Computed values

B-Ta₂O₅, Pb-on-Ta substitution (Pb_Ta) by DFT (r2SCAN) → number of singly occupied orbitals in the +1 charge state 0.0, number of singly occupied orbitals in the 0 charge state 1, number of singly occupied orbitals in the -1 charge state 0.0, number of singly occupied orbitals in the -3 charge state 0.0